DFT results

dissociation of adsorbed CH2 into CH* and H* on Si-terminated t-WSi2(112) (tetragonal); harmonic transition-state theory on RPBE//rev-vdW-DF2 (remark: the surface itself rearranges); base-10 logarithm of the forward reaction rate constant in s⁻¹ at 200 °C: 5.6; base-10 logarithm of the forward reaction rate constant in s⁻¹ at 300 °C: 6.9; base-10 logarithm of the forward reaction rate constant in s⁻¹ at 400 °C: 7.9; log10 of the reverse rate constant in s⁻¹ at 300 °C, per site at unit coverages: 3.5